Formula & Space group & Case & experimental value & Method & Remark & E_surf [J m-2] \\
\hline
wurtzite GaAs & P63mc & (10-10) surface, 10.4 Å film & GaAs (F-43m): surface energy = 0.87 J/m² ((110) face, fracture energy, fracture experiments) & DFT-PBE & doubtful: it includes the strain energy of another functional's geometry & 0.48 \\
Ta3WMo2 & #38 & (010) face, 4.8 Å thick & - & PET-OMAD-S (machine-learned potential) & - & 3.34 \\
TiGa3 & #221 & (111) face, 6.8 Å thick & - & DFT (LDA) & doubtful: it includes the strain energy of another functional's geometry & 0.98 \\
Cs5ClBr4 & #87 & (100) face, 11.3 Å thick & - & DFT-PBEsol & - & 0.13 \\
ScInAlN3 & #156 & (11-20) face, 7.8 Å thick & - & DFT-PBE & doubtful: it includes the strain energy of another functional's geometry & 2.12 \\
Li2HCl & #166 & (10-10) face, 4.8 Å thick & - & MACE-MPA-0 (machine-learned potential) & - & 0.35 \\
NiCu & C2/m & (001) surface, 4.2 Å film & - & DFT (LDA) & - & 2.37 \\
TiNbO4 & #65 & (100) face, 9.9 Å thick & - & DFT-PBEsol & - & 0.95 \\
InGa2ScN4 & P3m1 & (11-20) surface, 6.7 Å film & - & DFT-PBEsol & - & 1.41 \\
ZrTiSi4 & #38 & (010) face, 9.0 Å thick & - & DFT-r2SCAN & - & 2.03 \\
CoRuAl2 & #123 & (110) face, 6.2 Å thick & - & SevenNet-0 (machine-learned potential) & - & 2.34 \\
AgIn & P3m1 & (11-20) surface, 6.5 Å film & - & PET-MAD-S 1.6 (machine-learned potential) & - & 0.52 \\
Sc2Y & R-3m & (11-20) surface, 5.0 Å film & - & DFT-PBEsol & - & 1.25 \\
Ruddlesden-Popper dibarium stannate & #139 & (001) face, 6.6 Å thick & - & MACE-MPA-0 (machine-learned potential) & - & 0.52 \\
LaPdGa3 & I-4m2 & (100) surface, 6.3 Å film & - & DFT (LDA) & - & 1.32 \\
Ba2CaMoO6 & #225 & (110) face, 9.0 Å thick & - & DFT-PBE & - & 0.86 \\
TlBiSeTe & #160 & (11-20) face, 8.7 Å thick & - & DFT (LDA) & - & 0.43 \\
CoNiCu & #44 & (010) face, 5.3 Å thick & - & DFT-PBEsol & - & 2.45 \\
CsRbClI & R3m & (11-20) surface, 7.7 Å film & - & LAK & doubtful: it includes the strain energy of another functional's geometry & 0.22 \\
CoCuAl2 & #123 & (110) face, 10.2 Å thick & - & DFT (LDA) & doubtful: it includes the strain energy of another functional's geometry & 2.09 \\
rhombohedral elemental bismuth & #166 & (11-20) face, 11.5 Å thick & Bi (phase not stated): mean surface energy = 0.5 J/m² (513 K) & PET-OMat-S (machine-learned potential) & - & 0.54 \\
delta-Pd2Al3 & - & (0001) face, 5.2 Å thick & - & EAM (force field) & - & 0.87 \\
In4AlP3As2 & #160 & (11-20) face, 8.3 Å thick & - & PET-OMat-S (machine-learned potential) & - & 0.50 \\
Sn3SeTe2 & #164 & (11-20) face, 6.7 Å thick & - & DFT-PBE & - & 0.40 \\
Zr3CN2 & #71 & (010) face, 9.2 Å thick & - & PET-OMat-S (machine-learned potential) & - & 1.22 \\
MgZnO2 & #156 & (11-20) face, 9.8 Å thick & - & DFT-r2SCAN & - & 1.34 \\
InAlP2 & #31 & (100) face, 4.0 Å thick & - & DFT-PBE & doubtful: it includes the strain energy of another functional's geometry & 0.58 \\
ThSiO4 (thorium(IV) silicate) & #141 & (100) face, 10.7 Å thick & - & DFT-PBEsol & - & 0.83 \\
PtNiSi2 & #31 & (100) face, 7.0 Å thick & - & PET-OMat-S (machine-learned potential) & - & 1.50 \\
CaCrO4 & I41/amd & (110) surface, 5.2 Å film & - & DFT-PBE & doubtful & 0.38 \\
α-molybdenum digermanide & - & (001) face, 4.3 Å thick & - & rev-vdW-DF2 & doubtful: it includes the strain energy of another functional's geometry & 2.34 \\
NiCu4 & #166 & (10-11) face, 8.6 Å thick & - & MACE-MPA-0 (machine-learned potential) & - & 1.66 \\